Simulation summary

When tetragonal ordered Hf₀.₇₅Zr₀.₂₅O₂ [P4̄m2, #115] is calculated with PBEsol, the formation energy is -3.62 eV per atom.
When trigonal Ti₅Mo₄ [P3̄m1, #164] is calculated with PET-OMat-S (machine-learned potential), the formation energy is -0.08 eV per atom.
When rhombohedral SrCoNi₃O₈ [R3̄m, #166] is calculated with HSE06, the formation energy is -1.29 eV per atom.
When hexagonal Ta₄AuHgC₂ [P6̄m2, #187] is calculated with PET-OMAD-S (machine-learned potential), the formation energy is -0.49 eV per atom.